Calculated properties

Sr6Ge2NS (space group P21/c) by r²SCAN+rVV10 → states at the Fermi level per eV per atom of its element (Sr 4d) 0.30, states at the Fermi level per eV per atom of its element (Ge 4s) 0.005, states at the Fermi level per eV per atom of its element (Ge 4p) 1.73, states at the Fermi level per eV per atom of its element (N 2p) 0.11, states at the Fermi level per eV per atom of its element (S 3p) 0.054